At the HSE06+D3(BJ) level, Br incorporated on the S sublattice (next to 3 Nb) in NbPtS₄ (space group P-3m1) (1/16 substitution) shows an energy of substitution of -0.39 eV.
At the HSE level, Ni incorporated on the Cr sublattice in V₇Cr (space group I4/mmm) (1/4 substitution) shows an energy of substitution of -1.78 eV.
At the r²SCAN level, Nb incorporated on the Ta sublattice (site 1 of 2) in Ta₂WMoC₄ (space group P3m1) (1/8 substitution) shows an energy of substitution of 0.10 eV.
At the PET-OMat-S (machine-learned potential) level, Zn incorporated on the Ir sublattice in D019 WIr₃ (1/18 substitution) shows an energy of substitution of 0.98 eV.
At the WC level, Hg substituting for In (12-fold site) in In2Au2Sn3 (space group I4mm) (1 in 10) (remark: doubtful: it includes the strain energy of another functional's geometry) shows an energy of substitution of -0.13 eV.
According to r2SCAN+D3(BJ), Sb incorporated on the As sublattice in Ga₄N₂PAs (space group Amm2) (1/6 substitution) has an energy of substitution of 1.81 eV.
At the GGA-PBEsol level, P incorporated on the As sublattice in Sc₈As₃SeS₄ (space group R-3m) (1/6 substitution) shows an energy of substitution of -0.41 eV.
At the r2SCAN+SOC level, Ir incorporated on the Nb sublattice (6-fold site) in Nb₃Si₂ (space group P4/mbm) (1/18 substitution) shows an energy of substitution of 1.32 eV.
According to HSE, Sn substituting for Sb in Zr5FeSb3 (space group P63/mcm) (1 in 12) (remark: doubtful: it includes the strain energy of another functional's geometry) has an energy of substitution of 0.59 eV.
According to r2SCAN+SOC, Au incorporated on the Mg sublattice in MgHg₂Zn₂Te₅ (space group I-4m2) (1/5 substitution) has an energy of substitution of 2.49 eV.
According to HSE, Mg incorporated on the Zr sublattice (7-fold site) in Zr₅Te₄ (space group I4/m) (1/15 substitution) has an energy of substitution of 1.18 eV.
At the r2SCAN+SOC level, Sc incorporated on the Ta sublattice in Ta₂VRh (space group P4₂/mmc) (1/16 substitution) (remark: doubtful: it includes the strain energy of another functional's geometry) shows an energy of substitution of 0.36 eV.
According to GGA-PBEsol, Sb incorporated on the P sublattice (site 3 of 4) in In₄Al₃P₄As₃ (space group Cm) (1/12 substitution) has an energy of substitution of 0.90 eV.
According to PET-OMat-S (machine-learned potential), Te substituting for Se (site 2 of 3) in Zn6SSe5 (space group Pmm2) (1 in 10) has an energy of substitution of 0.64 eV.
According to HSE, Sb incorporated on the Pb sublattice (site 2 of 4) in Pb₄SnSe₄Te (space group Cm) (1/12 substitution) (remark: doubtful: it includes the strain energy of another functional's geometry) has an energy of substitution of 1.69 eV.
According to HSE, Ta incorporated on the vanadium sublattice (site 1 of 3) in V₆MoRu (space group P4/mmm) (1/24 substitution) has an energy of substitution of 0.48 eV.
At the r²SCAN level, Zn substituting for Cd (site 1 of 2) in MgCd3Te4 (space group Amm2) (1 in 12) shows an energy of substitution of 0.06 eV.
At the DFT-LDA level, P substituting for Bi in Ca4BiTe2Br (space group I4/mmm) (1 in 5) (remark: doubtful: it includes the strain energy of another functional's geometry) shows an energy of substitution of -0.83 eV.
According to HSE, Mg incorporated on the In sublattice (next to 1 Al, 5 In and 8 Pd) in ordered PdIn₀.₇₅Al₀.₂₅ (space group P4/mmm) (1/12 substitution) has an energy of substitution of -0.56 eV.
At the r²SCAN level, Cu incorporated on the Pt sublattice in Cs₂PtF₆ (space group Fm-3m) (1/4 substitution) (remark: doubtful) shows an energy of substitution of 1.56 eV.
According to TM, V substituting for Zr (site 1 of 2) in Zr2InAl (space group I-4m2) (1 in 18) (remark: doubtful: it includes the strain energy of another functional's geometry) has an energy of substitution of 1.19 eV.
At the r²SCAN level, Al incorporated on the Ge sublattice in a sheet of SnGeTe₃ (1/6 substitution) shows an energy of substitution of -0.69 eV.
At the AM05 level, Rh incorporated on the In sublattice in In₂Ge₂O₇ (space group Fd-3m) (1/8 substitution) (remark: doubtful: it includes the strain energy of another functional's geometry) shows an energy of substitution of 4.06 eV.
At the DFT-LDA level, Sc incorporated on the Ca sublattice in tetragonal CaWO₄ (1/8 substitution) (remark: doubtful: it includes the strain energy of another functional's geometry) shows an energy of substitution of 0.70 eV.